First-principles data

| Formula | Space group | System | Theory | Ionisation energy [eV] |
|---|---|---|---|---|
| NaBS2 | R-3c | (10-11) surface | r2SCAN+rVV10 | 5.81 |
| zircon-type hafnium(IV) silicate(100) surface | - | - | DFT-r2SCAN | 7.79 |
| AuCl | I41/amd | (001) surface | r2SCAN+rVV10 | 6.07 |
| K6MnS4(10-10) surface | P63mc, no. 186 | - | DFT-r2SCAN | 2.38 |
| CdPb3Se4(01-18) surface | R-3m, no. 166 | - | r2SCAN+rVV10 | 4.60 |
| RaSbO2Br | Cmcm | (130) surface | r2SCAN+rVV10 | 4.90 |
| alpha-PbO2-type manganous fluoride(111) surface | - | - | r2SCAN+U | 6.31 |
| CaO6SrTi2(101) surface | Cmcm, no. 63 | - | DFT-r2SCAN | 6.59 |